tungstia [P2$_{1}$/c, #14]; HISS; calculated bandgap: 3.66 eV; vs experiment: WO3 (phase not stated): band gap = 2.7 eV (indirect, approximate)
MgCuSi [P4/nmm, #129]; PBEsol; calculated bandgap: 0.00 eV
Ba$_{4}$N$_{2}$FBr [R$\bar{3}$m, #166]; HSE06; calculated bandgap: 1.95 eV
PtTiNb$_{2}$S$_{8}$ [P3m1, #156], (0001) biaxial strain, ε = -1.2%; LDA; calculated bandgap: 0.00 eV